First-principles data

Calculations on an O atom (bonded to 2 In and 1 Zn; to 3 In without the defect; 3.43 Å from the defect) at an O vacancy holding two H (charge 0; as two H on metals; the missing O was bonded to 1 In, 1 Ga and 1 Zn; nearest metals Ga at 1.8 Å, Zn at 2.2 Å, In at 2.3 Å, Zn at 2.8 Å and Ga at 3.6 Å) in amorphous InGaZnO4 with r2SCAN meta-GGA (remark: not checked against measurements; a learned potential made the glass; includes a lasting rearrangement of the glass; with the core hole its sign may differ) yield an initial-state chemical shift of the O 1s binding energy from its mean in the defect-free film of -0.13 eV and an initial-state chemical shift of the O 1s XPS binding energy from the same atom's defect-free value of -0.10 eV.